Calculated properties

InPt4Ce (F-43m), +2% biaxial strain in the (001) plane, other dimensions held by OFR2 (remark: doubtful: the average over energy may be far from the value at the Fermi level itself, and can even change the other way) → DOS near EF (about ±0.2 eV) 0.988 states/eV per atom
Pd5NiC2 (C2) by GGA-PBEsol → formation enthalpy 0.14 eV atom⁻¹
Pd9AlSn2 (P4/mmm) by GGA-PBEsol → calculated E_gap 0.00 eV
Ga4Ni (P3121) by r²SCAN → DOS near EF (about ±0.4 eV) 0.340 states/eV per atom
Ga3Co8Fe4Si (Pm-3m) by PET-OMat-S (machine-learned potential) → formation enthalpy -0.27 eV atom⁻¹
CBr4 (carbon tetrabromide) (C2/c), at 8 GPa by MACE-MPA-0+D3(BJ) (machine-learned potential) → volume per atom 22.6 Å³/atom
Sn2InCuO6 (R3), -4.5% uniaxial strain along [0001] by GGA-PBEsol → DOS near EF (about ±0.2 eV) 0.726 states/eV per atom, strain energy 8.797 meV/atom, applied uniaxial stress (σ > 0 for tension) -4.688 GPa
MoSnZrO6 (Cm) by r²SCAN → formation enthalpy -2.45 eV atom⁻¹
CaK2Br4 (I4/mmm) by HSE06 → volume per atom 38.4 Å³/atom
W2V (P21/m) by r²SCAN → mass density 15.35 g/cm3, average nearest-neighbor distance ⟨dNN⟩ 2.625 angstrom, lattice parameter a 2.725 angstrom, b lattice parameter 4.400 angstrom, c lattice constant 7.554 angstrom, cell angle beta (conventional cell) 90.14 degrees
WTaCSi (R3m) by LAK → DOS near EF (about ±0.2 eV) 0.677 states/eV per atom, Fermi-surface average of vF 4.462 10⁵ m/s
AuYO2 (P63/mmc) by GW (G₀W₀@PBE) → calculated E_gap 3.70 eV
In4SeS (Amm2), +1.5% biaxial strain in the (001) plane by HSE06 → DOS near EF (about ±0.2 eV) 0.174 states/eV per atom, strain energy 2.510 meV/atom, mean in-plane normal stress in the tension-positive convention 1.002 GPa
La3YAl2O9 (P3m1) by HSE06 → calculated E_gap 3.66 eV
GaAs (Cmcm) by r²SCAN → mass density 6.115 g/cm3, average nearest-neighbor distance ⟨dNN⟩ 2.582 angstrom, lattice parameter a 5.300 angstrom, b lattice parameter 5.306 angstrom, c lattice constant 16.76 angstrom, ⟨d⟩ from the Ga site to its 6 NNs 2.748 angstrom; vs lab value: GaAs (F-43m): density 5.31 g/cm³ (crystalline)
wolframite-type nickel molybdate (P2/c), -0.8% uniaxial strain along [010] by GGA-PBEsol → magnetic moment 0.33 μB per atom
SrPbW2Se8 (I-4) by HSE06 → volume per atom 29.9 Å³/atom
Pb2SrTe3 (P-3m1), on the lattice of SrSn2Te3 by r²SCAN → Debye temperature ΘD from the average sound velocity 193.7 K
ScFeBi2O6 (P4/mmm) by GGA-PBEsol → formation enthalpy -1.63 eV atom⁻¹
Fe2Ni5Mn (I4/mmm) by BEEF-vdW → magnetic moment 1.44 μB per atom
diamond cubic silicon by AM05 → median photon energy hν for optical transitions 3.735 eV, E − E(P43212) -123.2 meV/atom
Nb2Co4Si3 (P-3m1), on the lattice of Nb2Co4Al3 by GGA-PBEsol → magnetic moment 0.41 μB per atom
ZnCo2Lu3 (P4/mmm) by PET-OMat-S (machine-learned potential) → softest optical mode frequency at q = 0 (negative if unstable) 56.29 cm^-1
Pb3MgS3Se (Pmmm) by GGA-PBEsol → volume per atom 24.6 Å³/atom
Ca6SO2Cl6 (P-31m) by rVV10 → formation enthalpy -2.64 eV atom⁻¹
Rb2WClI2Br3 (Fmm2), +1% uniaxial strain along [100], other dimensions held by HSE06 (remark: doubtful) → calculated minimum direct band gap 0.303 eV
In2Ga2SSe3 (Pm), -3.6% biaxial strain in the (001) plane by LDA → calculated E_gap 1.26 eV
AlNi6Mo5 (Immm) by r²SCAN → Debye temperature ΘD from the average sound velocity 426.9 K
Al6Sn4TiHf (I-42m) by r²SCAN → mass density 6.047 g/cm3, average nearest-neighbor distance ⟨dNN⟩ 2.819 angstrom, lattice parameter a 5.773 angstrom, c lattice constant 14.22 angstrom, ⟨d⟩ from the Sn site to its 9 NNs 2.962 angstrom
CuAlF4 (P-43m), at 2 GPa by GGA-PBEsol → calculated E_gap 0.44 eV
Sn2CdO2Cl2 (C2/m) by LDA → formation enthalpy -1.55 eV atom⁻¹
Nb3CrAl2Si2 (P3m1) by PET-OMat-S (machine-learned potential) → softest optical mode frequency at q = 0 (negative if unstable) 101.8 cm^-1